GGA-PBEsol gives the (001) surface of Ta6Mo (C2/m) (21.7 Å film) a calculated electronic band gap of 0.0 eV.
GGA-PBE predicts that a two-dimensional structure of monoclinic ZrHfSe₂Te₂ (P2/m, #10) (4 layers) has an electronic DOS in a window of about ±0.2 eV centered on the Fermi energy of 0.196 states/eV per atom.
GGA-PBEsol predicts that Th-site Zr in tetragonal Cr₂ThSi₂ (I4/mmm, #139) (1 in 5) has an electronic DOS in a window of about ±0.4 eV centered on the Fermi energy of 0.809 states/eV per atom, a M_tot per cell of 0.000 μ_B and a maximum site-projected spin moment of 1.903 μ_B.
r²SCAN predicts that Al2In2BP5 (Cm) has an atomic volume of 20 Å³/atom.